At the r²SCAN+rVV10 level, H0.3B0.29N0.21Si0.2 glass (mass density 1.978 g cm⁻³) (remark: a learned potential made the glass) shows a tensile modulus of 98.0 GPa, a bond length averaged over all bonds of 1.768 angstrom, a formation energy per atom of -0.308 eV per atom and a scalar pressure of 1.2 GPa.

At the r²SCAN+rVV10 level, amorphous Si58B15C14N13 at 2.131 g/cm³ (remark: a learned potential made the glass) shows a tensile modulus of 119 GPa, a bond length averaged over all bonds of 2.038 angstrom, a formation energy per atom of 0.0908 eV per atom and a scalar pressure of -4.6 GPa.

According to r²SCAN+rVV10, Si0.78H0.22 glass (mass density 2.096 g cm⁻³) (remark: a learned potential made the glass) has a tensile modulus of 84.2 GPa, a mean coordination number ⟨r⟩ of 4.01, a bond length averaged over all bonds of 2.348 angstrom, a formation energy per atom of 0.230 eV per atom and a scalar pressure of 1.1 GPa.

At the r²SCAN+rVV10 level, Si0.33B0.26H0.22N0.19 glass (mass density 2.500 g cm⁻³) (remark: a learned potential made the glass) shows a tensile modulus of 174 GPa, a mean coordination number ⟨r⟩ of 4.22, a bond length averaged over all bonds of 1.882 angstrom, a formation energy per atom of -0.194 eV per atom and a scalar pressure of 5.9 GPa.

At the r²SCAN+rVV10 level, B0.3C0.7 glass (mass density 2.504 g cm⁻³) (remark: a learned potential made the glass) shows a tensile modulus of 356 GPa, a mean coordination number ⟨r⟩ of 3.56, a bond length averaged over all bonds of 1.553 angstrom, a formation energy per atom of 0.468 eV per atom and a scalar pressure of 0.80 GPa.

According to r²SCAN+rVV10, C0.56H0.44 glass (mass density 2.308 g cm⁻³) (remark: a learned potential made the glass) has a tensile modulus of 291 GPa, a mean coordination number ⟨r⟩ of 3.68, a bond length averaged over all bonds of 1.493 angstrom, a formation energy per atom of 0.210 eV per atom and a scalar pressure of 26 GPa.

At the r²SCAN+rVV10 level, H0.44Si0.31C0.25 glass (mass density 2.086 g cm⁻³) (remark: a learned potential made the glass) shows a tensile modulus of 98.3 GPa, a bond length averaged over all bonds of 1.882 angstrom, a formation energy per atom of 0.00225 eV per atom and a scalar pressure of 2.8 GPa.

According to r²SCAN+rVV10, Si0.4C0.05N0.55 glass (mass density 2.630 g cm⁻³) (remark: a learned potential made the glass) has a tensile modulus of 206 GPa, a mean coordination number ⟨r⟩ of 3.34, a bond length averaged over all bonds of 1.751 angstrom, a formation energy per atom of -0.824 eV per atom and a scalar pressure of -7.5 GPa.

At the r²SCAN+rVV10 level, B0.8Si0.15H0.05 glass (mass density 1.850 g cm⁻³) (remark: a learned potential made the glass) shows a tensile modulus of 142 GPa, a mean coordination number ⟨r⟩ of 5.48, a bond length averaged over all bonds of 1.864 angstrom, a formation energy per atom of 0.298 eV per atom and a scalar pressure of -4.7 GPa.

According to r²SCAN+rVV10, Si0.54B0.34C0.12 glass (mass density 2.315 g cm⁻³) (remark: a learned potential made the glass) has a tensile modulus of 147 GPa, a bond length averaged over all bonds of 2.061 angstrom, a formation energy per atom of 0.356 eV per atom and a scalar pressure of -4.6 GPa.

At the r²SCAN+rVV10 level, amorphous Si77N18B5 at 2.387 g/cm³ (remark: a learned potential made the glass) shows a tensile modulus of 134 GPa, a mean coordination number ⟨r⟩ of 3.79, a bond length averaged over all bonds of 2.168 angstrom, a formation energy per atom of -0.0760 eV per atom and a scalar pressure of -1.3 GPa.

At the r²SCAN+rVV10 level, Si0.81N0.19 glass (mass density 2.513 g cm⁻³) (remark: a learned potential made the glass) shows a tensile modulus of 136 GPa, a mean coordination number ⟨r⟩ of 3.81, a bond length averaged over all bonds of 2.178 angstrom, a formation energy per atom of -0.0914 eV per atom and a scalar pressure of 0.58 GPa.